Calculated properties

Crystal & Symmetry & System & Method & Heat of formation [eV per atom] \\
\hline
Sr2LaO3 & P63/mmc & - & r²SCAN & -2.97 \\
CsFeMoO5 & Cmcm & - & r²SCAN & -1.94 \\
Mn3Co2Ge5 & C2 & - & r²SCAN & -0.02 \\
BiV3O6 & Pna21 & - & r2SCAN+U+rVV10 & -2.18 \\
Mg3Sb2As4 & R-3m & - & r2SCAN+rVV10 & -0.32 \\
Mn2Au2O5 & P2/c & - & r2SCAN+U & -1.23 \\
HfWRu & Cmmm & - & r²SCAN & -0.56 \\
Sb2SiTe5 & P-1 & NSP calculation & r2SCAN+rVV10 & -0.10 \\
AlTiS3 & Cm & - & r2SCAN+rVV10 & -1.42 \\
Mo3O5 & P-1 & - & r2SCAN+U & -1.91 \\
Cu4MgO3 & P2/c & - & r²SCAN & -1.07 \\
Ti2WO7 & P21 & - & r2SCAN+rVV10 & -2.94 \\